First-principles data

With r2SCAN+rVV10, we obtain for K₃Nd(C₂O₄)₃·3H₂O (#2) an electron effective mass along an axis tilted 9 degrees from [101̄] of 28 m₀ and an electron effective mass along [101] of 29 m₀.
Calculations on C₂₂H₃₀FeO₄ (#2) with r2SCAN+rVV10 yield an electron effective mass along an axis tilted 6 degrees from [11̄0] of 12 m₀, an electron effective mass along an axis tilted 17 degrees from [111] of 21 m₀ and an electron effective mass along an axis tilted 26 degrees from [111̄] of 35 m₀.